formula, symmetry, theory, calculated bandgap [eV]
PaCoSn, "F-43m, cubic", DFT-r2SCAN, 0.38